formula  case  functional  remark  result
bare cubic TaN(100), distorted  surface Ta atom (bonded to 5 N, and to S of the adsorbate; 0.6 Å below the adsorbate-free surface's top heavy atom) beside intact adsorbed MeSH, coverage 0.65 per nm²  RPBE ΔSCF on r²SCAN+rVV10 geometries  its lab check passed, but had no case like this; the thin slab distorts; the surface is metastable, as it has a lower form; the slab is probably too thin, so it may be 0.4 eV off; its calibration, in a metal, may not carry over  EB(Ta 4f7/2) (EF = 0, calibrated to one experimental line) 23.75 eV
La-doped polar orthorhombic HfO2 (Pca2₁) with La on 6.25% of cation sites and charge-compensating vacancies on 1.56% of O sites  (111) film, in-plane biaxial strain -3%, a single quasi-random Hf30La2O63 configuration  r²SCAN+rVV10  -  Bader charge of La (average) 2.13 e; Bader charge of Hf (average) 2.71 e